Simulation summary

At the PBEsol ΔSCF on r2SCAN+rVV10 geometries level, a Zr atom (bonded to 4 Cl, and to 2 O of the surface) of intact adsorbed ZrCl4 on HfO2(001) (monoclinic, clean surface) (adsorbate coverage of 0.95 per nm²) (remark: not checked against measurements; the surface is metastable, as it has a lower form; partly dissociated, with a bond stretched by over 18%; a bond of the surface opens; less sure for a transition metal in a compound) shows a Zr 3d5/2 CLS relative to Zr coordinated to 4 Cl in an isolated ZrCl4 molecule of -1.75 eV. According to r2SCAN, an O atom (bonded to 1 In, 2 Ga and 1 Zn; 3.38 Å from the defect) at an O vacancy with one H 4.1 Å away (charge -1; as H on metal; the missing O was bonded to 2 Ga and 1 Zn; the metals nearest to the vacant site are In at 2.0 Å, In at 2.1 Å, In at 2.4 Å, Ga at 2.8 Å and Ga at 3.5 Å) in amorphous form of InGaZnO4 (remark: such values missed their lab check; a learned potential made the glass; it may ionize in a larger cell; metals trap two of the electrons, and in HSE06 such forms are almost never as stable as charge +1) has a ¹⁷O C_Q of -2.12 MHz and an electric field gradient asymmetry parameter of 0.79. At the HSE06 level, a complex of a vacancy on the O sublattice and a N atom occupying an O lattice site in monoclinic Ga2O3 (4-fold Ga-coordinated O site (mean distance 2.01 Å) and 3-fold Ga-coordinated O site (mean distance 1.87 Å), total magnetic moment 1 μB for q = 0 and 0 μB for q = -1, metastable configuration for q = 0) (remark: one charge is never the lowest (negative U); such values missed their lab check) shows a ΔE_rel at q = 0, initial geometry q = -1 of 1.21 eV, a Huang–Rhys factor in charge state 0, starting from the geometry of charge state -1 of 40, an effective vibrational quantum ħΩ at charge 0 along the generalized coordinate Q between charge states 0 and -1 of 25 meV, a ΔE_rel at q = -1, initial geometry q = 0 of 1.39 eV, a Huang–Rhys factor in charge state -1, starting from the geometry of charge state 0 of 38 and an effective vibrational quantum ħΩ at charge -1 along the generalized coordinate Q between charge states 0 and -1 of 32 meV. According to transition-state theory on PBEsol with r2SCAN+rVV10's prefactor, an isolated Ag atom adsorbed on α-Al2O3(0001) bearing 15.3 μ-OH groups per nm² (remark: the same calculation in r2SCAN+rVV10 missed its lab check on barriers) has a jump rate per path in the next-easiest direction after the easiest at 25 °C of 4.6e+06 s⁻¹, a jump rate per path in the next-easiest direction after the easiest at 100 °C of 5.9e+07 s⁻¹, a jump rate per path in the next-easiest direction after the easiest at 250 °C of 1.1e+09 s⁻¹ and a jump rate per path in the next-easiest direction after the easiest at 400 °C of 5.5e+09 s⁻¹. According to transition-state theory on r2SCAN+rVV10, the reaction B-O + H2S → B-SH + H-O of one molecule with one B-O bond in BPSG with an atomic ratio B:P:Si = 3:2:14 (modeled as Si28B6P4O75) (one scissile bond (1.37 Å, chosen for a low TS), attacked B center bound to 3 O, leaving-group O to 1 B and 1 Si at 127° to the scissile bond) (remark: not checked against measurements; the glass is a bond-switching model; no tunnelling or back reaction) has a log10(A/s⁻¹) at 900 °C (ZPE term included in A) of 12.7. According to HSE06 on r2SCAN geometries, a Ga atom (neighbours O at 1.83, 1.88 and 1.89 Å; H at 1.62 Å; nearest metal Zn at 2.82 Å; 1.62 Å from the defect) at an O vacancy holding one H (charge -1; as H on metal; the missing O was bonded to 1 Ga and 3 Zn; nearest metals Ga at 1.8 Å, Zn at 2.1 Å, Zn at 2.2 Å, Zn at 2.8 Å and Zn at 3.2 Å) in a-GaZnO (Ga:Zn = 1:2) (remark: such values missed their lab check; a learned potential made the glass; metals trap two of the electrons, and in HSE06 such forms are almost never as stable as charge +1) has a ⁷¹Ga C_Q of 14.5 MHz and an electric field gradient asymmetry parameter of 0.37. At the HSE06 on r2SCAN geometries level, 4H-SiC (P63mc) with Zn on 2.78% of the C sites (1.3×10²¹ cm⁻³) (periodic array of neutral dopants, site beside 4 Si (hexagonal), at the undoped r2SCAN lattice, site symmetry 3m, no spin-orbit coupling) (remark: not checked against measurements; another form is close in energy, and other methods may prefer it) shows a doping-induced shift of the lowest level of the split valence band edge (majority spin) of -0.180 eV, a majority-spin VB edge spectral weight in the lowest split component of 78 %, a doping-induced shift of the second-lowest level of the split valence band edge (majority spin) of 1.708 eV and a spectral weight of the next-to-lowest majority-spin level formed by the splitting of the top of the valence band of 15 %. According to r2SCAN+rVV10//rev-vdW-DF2, the reaction AlI3* → AlI2* + I* on Al/Ni-terminated NiAl(110) precovered with 2.4 dmap per nm² (1.64 nm² cell, dmap: 1-dimethylamino-2-propoxide) (remark: the same calculation in rev-vdW-DF2 missed its lab check on clean surfaces' barriers; it may split as it lands; the layer has a lower arrangement that the search missed; the saddle has no imaginary mode on a rigid slab) has an activation energy from the adsorbed reactant of 0.44 eV.